{"formula": "ordered Ba0.5Ca0.5ZrO3", "sg": "Pmm2, #25", "xc": "rigid-ion Morse (force field)", "softest optical mode frequency at q = 0 (negative if unstable) [cm^-1]": 87.82}
{"formula": "AgRbBrI", "sg": "R3m, #160", "xc": "MACE-MPA-0 (machine-learned potential)", "E_form [eV atom⁻¹]": -1.03}
{"formula": "α-quartz SiO2", "sg": "P3221", "xc": "PBE+rVV10L", "calculated band-gap energy [eV]": 5.74, "observed": "band gap 9.0 eV (quartz, approximate)"}
{"formula": "ZnLiSb", "sg": "P4/nmm, #129", "xc": "PBE", "remark": "doubtful", "electronic density of states near the Fermi level (within about 0.2 eV) [states/eV per atom]": 0.077}
{"formula": "TlF", "sg": "Pm-3m, #221", "xc": "r²SCAN", "directionally averaged hole effective mass (harmonic mean) [m₀]": 0.245}
{"formula": "rutile MgF2", "case": "+1.6% uniaxial strain along [110], other dimensions held", "xc": "PBE", "directionally averaged hole effective mass (harmonic mean) [m₀]": 3.128, "strain energy per atom [meV/atom]": 1.263, "uniaxial stress (tension positive) [GPa]": 2.912}
{"formula": "Fe2Mn", "sg": "Fmmm, #69", "case": "-4.5% biaxial strain in the (001) plane", "xc": "PBEsol", "cell parameter a [Å]": 2.636, "b [Å]": 3.735, "lattice parameter c [Å]": 12.26, "D_calc [g/cc]": 9.165, "nearest-neighbor distance averaged over all atoms [Å]": 2.286, "shortest Mn–neighbor distance in the first coordination shell [Å]": 2.286}
{"formula": "FeCo2CSn", "sg": "P4/mmm, #123", "xc": "PBE", "remark": "doubtful", "electronic density of states near the Fermi level (within about 0.2 eV) [states/eV per atom]": 0.630}
{"formula": "Ta2Cu2P3Cl3", "sg": "Amm2, #38", "xc": "PBEsol", "electronic density of states near the Fermi level (within about 0.2 eV) [states/eV per atom]": 0.444}
{"formula": "TaAs", "sg": "I4_1md, #109", "case": "-0.5% biaxial strain in the (001) plane", "xc": "PBEsol", "average volume per atom [Å³ per atom]": 17.0}
{"formula": "ordered Mg0.5Cd0.25Zn0.25O", "sg": "P4mm, #99", "case": "+1.6% uniaxial strain along [110]", "xc": "MACE-MPA-0 (machine-learned potential)", "remark": "without LO-TO splitting", "maximum zone-center phonon frequency (no LO-TO splitting) [cm^-1]": 535}
{"formula": "PbSi7", "sg": "R3m, #160", "xc": "PBEsol", "average volume per atom [Å³ per atom]": 22.0}